HSE06+D3 predicts that InTe [P6<sub>3</sub>/mmc] has a net magnetic moment of 0.00 μB per atom.
r²SCAN gives SrOs3RhB4 [P-1] a net magnetic moment of 0.00 μB per atom.
r²SCAN+rVV10 predicts that RuBe3AlB [R3m] has a net magnetic moment of 0.00 μB per atom.
rev-vdW-DF2 gives KCdInSb<sub>2</sub> [Pnma] a net magnetic moment of 0.00 μB per atom.
r²SCAN predicts that CaMgZr3C2O3 [R3m] has a net magnetic moment of 0.00 μB per atom.
r²SCAN gives Na<sub>4</sub>ScAs [I4/mmm] a net magnetic moment of 0.00 μB per atom.
r²SCAN predicts that RaAl<sub>12</sub>O<sub>19</sub> [P6<sub>3</sub>mc] has a net magnetic moment of 0.00 μB per atom.
r²SCAN predicts that TiRuAl<sub>2</sub>Si<sub>2</sub> [F222] (remark: the magnetic order is undecided) has a net magnetic moment of 0.10 μB per atom.
r²SCAN gives ScO<sub>2</sub> [C2/m] a net magnetic moment of 0.00 μB per atom.
rev-vdW-DF2 predicts that WSiP<sub>3</sub> [P3m1] has a net magnetic moment of 0.00 μB per atom.
r²SCAN gives AgGeSbSe3 [Cc] a net magnetic moment of 0.00 μB per atom.
r²SCAN gives MnCoGe<sub>2</sub> [P2<sub>1</sub>] a net magnetic moment of 0.00 μB per atom.
r²SCAN gives BaPbHf<sub>2</sub>(BO<sub>3</sub>)<sub>4</sub> [R-3] a net magnetic moment of 0.00 μB per atom.
r²SCAN predicts that ThFeC [P42/mmc] has a net magnetic moment of 0.00 μB per atom.
r²SCANh predicts that Cd2SnGe3Te4Se2 [R3m] has a net magnetic moment of 0.00 μB per atom.
r²SCAN predicts that Sr<sub>3</sub>LaO<sub>4</sub> [P4/nmm] has a net magnetic moment of 0.00 μB per atom.
r²SCAN gives BiMgSbTeO8 [C2] a net magnetic moment of 0.00 μB per atom.
r²SCAN+rVV10 gives TlNbSe<sub>3</sub> [Cmc2<sub>1</sub>] a net magnetic moment of 0.00 μB per atom.
r²SCAN predicts that SrZn<sub>2</sub>Ga<sub>2</sub>N<sub>4</sub> [P4/m] has a net magnetic moment of 0.00 μB per atom.
r²SCAN predicts that Ta<sub>3</sub>NbV<sub>6</sub>Ge<sub>2</sub> [P3m1] has a net magnetic moment of 0.00 μB per atom.
r²SCAN+rVV10 predicts that TiGe3Se6 [R3] has a net magnetic moment of 0.00 μB per atom.
r²SCAN+rVV10 gives Mg3GeTe4 [R-3m] a net magnetic moment of 0.00 μB per atom.
r²SCAN+rVV10 predicts that AgScS<sub>2</sub> [I4<sub>1</sub>md] has a net magnetic moment of 0.00 μB per atom.
r²SCAN gives PbTa<sub>2</sub>O<sub>6</sub> [C2/c] a net magnetic moment of 0.00 μB per atom.